We ran DFT (PBEsol) on wurtzite Al0.67Sc0.33N in which Zn replaces 4.17% of the cations and O replaces 4.17% of the anions (σ = 0, single SQS configuration, Al30Sc16Zn2N46O2) (remark: the same calculation in r2SCAN+rVV10 missed its lab check) and found that its electronic dielectric constant in the basal plane is 5.41 and its high-frequency dielectric constant parallel to the c axis is 5.77.
We ran r2SCAN+rVV10 on Zn/Ti co-substituted wurtzite GaN with cation-site fractions of 16.7% Zn and 16.7% Ti (σ = 0, single SQS configuration, Ga32Zn8Ti8N48) (remark: this method missed its lab check) and found that its electronic dielectric constant in the basal plane is 6.17 and its high-frequency dielectric constant parallel to the c axis is 6.41.
When wurtzite-type GaN with scandium on 41.7% of the cation sites, filling adjoining basal planes sequentially (Ga28Sc20N48 supercell, zero stress) is calculated with r2SCAN meta-GGA (remark: the same calculation in r2SCAN+rVV10 missed its lab check), the electronic dielectric constant in the basal plane is 5.90 and the high-frequency dielectric constant parallel to the c axis is 5.87.
We ran r2SCAN+rVV10 on wurtzite AlN with Zn on 6.25% of the cation sites and W on 2.08% of the cation sites (stress-free, one quasi-random Al44Zn3WN48 cell) (remark: this method missed its lab check) and found that its electronic dielectric constant in the basal plane is 4.44 and its high-frequency dielectric constant parallel to the c axis is 4.72.
When wurtzite GaN with Zn on 25% of the cation sites and Si on 25% of the cation sites (stress-free, one quasi-random Ga24Zn12Si12N48 cell) is calculated with r2SCAN+rVV10 (remark: this method missed its lab check), the electronic dielectric constant in the basal plane is 5.24 and the high-frequency dielectric constant parallel to the c axis is 5.40.
When Ca-doped wurtzite AlN with 12.5% cation substitution and compensating N vacancies on 4.17% of N sites (σ = 0, single SQS configuration, Al42Ca6N46) is calculated with DFT (PBEsol) (remark: the same calculation in r2SCAN+rVV10 missed its lab check), the electronic dielectric constant in the basal plane is 5.15 and the high-frequency dielectric constant parallel to the c axis is 5.38.
When wurtzite GaN with Yb on 33.3% of the cation sites (stress-free, one quasi-random Ga32Yb16N48 cell) is calculated with r2SCAN+rVV10 (remark: this method missed its lab check), the electronic dielectric constant in the basal plane is 5.82 and the high-frequency dielectric constant parallel to the c axis is 5.93.
When wurtzite Al0.75Sc0.25N with hafnium substituted on 6.25% of cation sites and a compensating cation-vacancy concentration of 2.08% of cation sites ((0001) film, equibiaxial strain -3%, one SQS realization, cell contents Al32Sc12Hf3N48) is calculated with DFT (PBEsol) (remark: the same calculation in r2SCAN+rVV10 missed its lab check), the electronic dielectric constant in the basal plane is 5.42 and the high-frequency dielectric constant parallel to the c axis is 5.74.
When wurtzite Al0.75Sc0.25N with zirconium substituted on 6.25% of cation sites and a compensating cation-vacancy concentration of 2.08% of cation sites ((0001) film, equibiaxial strain +1%, one SQS realization, cell contents Al32Sc12Zr3N48) is calculated with r2SCAN meta-GGA (remark: the same calculation in r2SCAN+rVV10 missed its lab check), the electronic dielectric constant in the basal plane is 5.04 and the high-frequency dielectric constant parallel to the c axis is 5.33.
We ran DFT-LDA on In/La co-substituted wurtzite AlN with cation-site fractions of 8.33% In and 8.33% La (σ = 0, single SQS configuration, Al40In4La4N48) (remark: the same calculation in r2SCAN+rVV10 missed its lab check) and found that its electronic dielectric constant in the basal plane is 5.27 and its high-frequency dielectric constant parallel to the c axis is 5.41.
When wurtzite AlN with In on 8.33% of the cation sites, with the dopants confined to every second basal plane (stress-free, Al44In4N48 cell) is calculated with DFT (PBEsol) (remark: the same calculation in r2SCAN+rVV10 missed its lab check), the electronic dielectric constant in the basal plane is 4.76 and the high-frequency dielectric constant parallel to the c axis is 5.00.
We ran DFT-LDA on Be/Si co-substituted wurtzite AlN with cation-site fractions of 16.7% Be and 16.7% Si (σ = 0, single SQS configuration, Al32Be8Si8N48) (remark: the same calculation in r2SCAN+rVV10 missed its lab check) and found that its electronic dielectric constant in the basal plane is 4.55 and its high-frequency dielectric constant parallel to the c axis is 4.77.
We ran HSE06 hybrid DFT on gadolinium-doped wurtzite Al0.83Sc0.17N (16.7% of cation sites) (σ = 0, single SQS configuration, Al32Sc8Gd8N48) (remark: the same calculation in r2SCAN+rVV10 missed its lab check) and found that its electronic dielectric constant in the basal plane is 4.95 and its high-frequency dielectric constant parallel to the c axis is 5.08.
We ran r2SCAN+rVV10 on wurtzite-type AlN with scandium on 50% of the cation sites, filling adjoining basal planes sequentially (Al24Sc24N48 supercell, zero stress) (remark: this method missed its lab check) and found that its electronic dielectric constant in the basal plane is 5.39 and its high-frequency dielectric constant parallel to the c axis is 5.33.
We ran r2SCAN meta-GGA on indium-doped wurtzite Al0.75Sc0.25N (12.5% of cation sites) (σ = 0, single SQS configuration, Al30Sc12In6N48) (remark: the same calculation in r2SCAN+rVV10 missed its lab check) and found that its electronic dielectric constant in the basal plane is 5.04 and its high-frequency dielectric constant parallel to the c axis is 5.26.
When wurtzite Al0.67Sc0.33N with La on 8.33% of the cation sites (stress-free, one quasi-random Al28Sc16La4N48 cell) is calculated with HSE06 hybrid DFT (remark: the same calculation in r2SCAN+rVV10 missed its lab check), the electronic dielectric constant in the basal plane is 5.13 and the high-frequency dielectric constant parallel to the c axis is 5.25.